Within r2SCAN meta-GGA, the (100) surface of BeCd3S4 (I-42m) (14.0 Å film) is found to have a surface energy of 1.14 J m⁻².

An aluminum dopant on a silicon site in CaFe2Si2 (I4/mmm, No. 139) (1 of 10 replaced) was studied in r2SCAN+rVV10, where its energy of substitution equals 1.02 eV.

Within DFT (PBEsol), the (110) surface of NaCdAs (F-43m) (18.4 Å film) is found to have a surface energy of 0.39 J m⁻².

CaRuCoAs2 (I-4m2, No. 119) was studied in HSE06 hybrid DFT, where its D(E) averaged from about 0.2 eV below to about 0.2 eV above EF equals 0.280 states/eV per atom.

The neutral palladium vacancy in ScPdGa4 (P2_1/m, No. 11) (24-atom host supercell, chemical potentials taken from the elemental phases) was studied in r2SCAN+SOC (remark: doubtful: it includes the strain energy of another functional's geometry), where its ΔEf equals 1.63 eV.

Zr5Ga3 (I4/mcm) was studied in DFT (PBEsol), where its lowest q = 0 optical phonon frequency ν_opt (minus sign if imaginary) equals 84.09 cm⁻¹.

The neutral ruthenium vacancy (site 2 of 2) in Ti6Ru7Al16 (Fm-3m, No. 225) (29-atom simulation cell) was studied in TM, where its D(E) averaged from about 0.4 eV below to about 0.4 eV above EF equals 0.701 states/eV per atom.

Within SevenNet-0 (machine-learned potential), the (0001) surface plane of Mn2Ga2Si (P-3m1, No. 164) (10.0 Å thick layer) is found to have a surface energy of 1.24 J m⁻².

The neutral silicon vacancy in MoSi (P4/nmm, No. 129) (Mo-rich limit, 32-atom supercell) was studied in r2SCAN+D3(BJ), where its ΔEf equals 2.46 eV.

The (10-10) surface plane of Ca4RhAg3 (R-3m, No. 166) (5.8 Å thick layer) was studied in HSEsol, where its calculated energy gap equals 0.00 eV.

Within TM, CrIr2Rh (Ama2) is found to have a D(E) averaged from about 0.4 eV below to about 0.4 eV above EF of 0.875 states/eV per atom, a degree of spin polarisation around EF of 36.43 % and a maximum atom-resolved spin moment of 1.412 μB.

BaAg2SnS2Se2 (C2, No. 5) was studied in r2SCAN meta-GGA, where its calculated energy gap equals 0.65 eV.